First-principles data

According to DFT-r2SCAN, Nb12MoAl3 (Pmmm) has a cell parameter a of 5.171 Å, a unit-cell edge length b of 5.228 Å and a unit-cell parameter c of 10.33 Å.
According to DFT-PBEsol, F incorporated on the O sublattice (5-fold site) in Mg6FeO8 (Fm-3m) (on 1 of 16 sublattice sites) has a cell parameter a of 8.379 Å, a ⟨d⟩ from the doped site to its 5 NNs of 2.204 Å and a volumetric strain based on volume per atom of 0.921 %.
At the DFT-r2SCAN level, Sn substituting for Cr in MgCr3VS8 (R3m) (1 in 6) shows a cell parameter a of 7.186 Å, a unit-cell parameter c of 17.03 Å, a ⟨d⟩ from the doped site to its 6 NNs of 2.546 Å and a volumetric strain based on volume per atom of 3.384 %.
According to DFT-r2SCAN, Sc incorporated on the Ta sublattice in Ba2LaTaO6 (R-3) (on 1 of 4 sublattice sites) has a cell parameter a of 6.172 Å, a unit-cell parameter c of 14.81 Å, a ⟨d⟩ from the doped site to its 6 NNs of 2.099 Å and a volumetric strain based on volume per atom of 0.555 %.
At the DFT-r2SCAN level, S incorporated on the N sublattice in MgGa2GeN4 (I-42m) (25% S doping) shows a cell parameter a of 4.831 Å, a unit-cell parameter c of 9.331 Å and a volumetric strain based on volume per atom of 18.05 %.
According to r2SCAN+D3(BJ), VTeSe4 (P-1) has a cell parameter a of 6.239 Å, a unit-cell edge length b of 7.051 Å, a unit-cell parameter c of 7.208 Å, a ρ_calc of 5.603 g cm⁻³, a mean nearest-neighbour (NN) spacing of 2.492 Å and an average spacing between adjacent layers of 5.509 Å.
At the DFT-r2SCAN level, Hf4NiSn (P4/mcc) shows a cell parameter a of 6.637 Å and a unit-cell parameter c of 5.483 Å.
At the DFT-r2SCAN level, Si incorporated on the As sublattice (next to 2 As and 8 V) in V5As3 (C2/c) (on 1 of 12 sublattice sites) shows a cell parameter a of 10.60 Å, a unit-cell edge length b of 9.430 Å, a unit-cell parameter c of 4.837 Å, a ⟨d⟩ from the doped site to its 10 NNs of 2.503 Å and a volumetric strain based on volume per atom of -0.803 %.